Computed values

## BaZn2S3 in No. 63
r²SCAN results
net spin moment: 0.00 μB per atom

## NbSe2Br2 in No. 2
r2SCAN+rVV10 results
net spin moment: 0.00 μB per atom

## cubic perovskite caesium lead iodide
r2SCAN+rVV10 results
net spin moment: 0.00 μB per atom

## Li3YSb2 in No. 164
r2SCAN+rVV10 results
net spin moment: 0.00 μB per atom

## LaLu2Cu4 in Immm
r²SCAN results
net spin moment: 0.00 μB per atom

## RbInO2 in No. 166
r²SCAN results
net spin moment: 0.00 μB per atom

## HfGeTe in No. 129
r2SCAN+rVV10 results
net spin moment: 0.00 μB per atom

## Hf8Hg5C7 in R-3m
r2SCAN+rVV10 results
net spin moment: 0.00 μB per atom

## Mg2PoSe in No. 122
r2SCAN+rVV10 results
net spin moment: 0.00 μB per atom

## Ba2TeI2 in P-3m1
r2SCAN+rVV10 results
net spin moment: 0.00 μB per atom

## Pb2GeClF5 in Cm
HSE06+D3 results
net spin moment: 0.00 μB per atom

## Tb2Co2Al in No. 71
r²SCAN results
remark: 4f moments left out
net spin moment: 0.00 μB per atom

## MgPtIn in P-62m
r²SCAN results
net spin moment: 0.00 μB per atom

## RbBF4 (rubidium tetrafluoroborate) in No. 62
r²SCAN results
net spin moment: 0.00 μB per atom

## Y3Ni3Al3H in No. 174
r²SCAN results
net spin moment: 0.00 μB per atom

## HfBH in No. 63
r²SCAN results
net spin moment: 0.00 μB per atom